DFT results

VNa₂KO₄ (No. 121) was studied in r2SCAN meta-GGA, where its magnetic moment equals 0.00 μB per atom.
Within r²SCAN+rVV10, TaNF₂ (No. 14) is found to have a magnetic moment of 0.00 μB per atom.
Within r²SCAN+rVV10, CrTeI (No. 59) (remark: the magnetic order is undecided) is found to have a magnetic moment of 1.01 μB per atom.
CrFeCuO₃ (No. 11) was studied in r²SCAN+U (remark: the magnetic order is undecided), where its magnetic moment equals 0.25 μB per atom.
Ti2NiGe2 (P21/m) was studied in r2SCAN meta-GGA, where its magnetic moment equals 0.00 μB per atom.
Within r2SCAN meta-GGA, VTaGe₂ (No. 12) is found to have a magnetic moment of 0.00 μB per atom.
MnThSiH (No. 129) was studied in r2SCAN meta-GGA, where its magnetic moment equals 0.00 μB per atom.
CrFeTe₅ (No. 58) was studied in r²SCAN+rVV10, where its magnetic moment equals 0.88 μB per atom.